First-principles data

At the r²SCAN+rVV10 level, a (001)-oriented ZrHf₃CsN₅ surface [Pm] shows a surface energy of 0.12 J/m2.
At the revTPSS level, a H interstitial in hexagonal vanadium diboride (remark: in a cell of 18 atoms) shows a binding energy of one added H atom of -2.22 eV and a volume that one added H atom takes up of 2.5 Å³.